Calculated properties

* Ag<sub>2</sub>PtY(100) slab (#139), d<sub>slab</sub> = 4.0 Å: N12 work function 3.07 eV
* MnBaN<sub>3</sub>(100) slab (#63), d<sub>slab</sub> = 8.3 Å: DFT (PBEsol) work function 3.76 eV
* Pt<sub>3</sub>Co<sub>2</sub>(110) slab (#139), d<sub>slab</sub> = 3.8 Å: HSE12s work function 5.11 eV
* ZnBaSi(11-20) slab (#194), d<sub>slab</sub> = 6.4 Å: DFT (r2SCAN) work function 3.19 eV